Computed values

Within DFT (r2SCAN), Zr<sub>15</sub>WO<sub>9</sub>N<sub>16</sub> (space group No. 146) is found to have an elastic shear modulus of 94 GPa and an elastic modulus of 241 GPa.
Ti<sub>3</sub>Si<sub>2</sub> (space group No. 186) was studied in DFT-LDA, where its elastic shear modulus equals 98 GPa and its elastic modulus equals 244 GPa.
CdZnSn<sub>2</sub>N<sub>4</sub> (space group No. 31) was studied in r2SCAN+rVV10, where its elastic shear modulus equals 58 GPa and its elastic modulus equals 155 GPa.
Within DFT (PBEsol), Ti<sub>2</sub>NbN<sub>4</sub> (space group No. 65) is found to have an elastic shear modulus of 161 GPa and an elastic modulus of 387 GPa.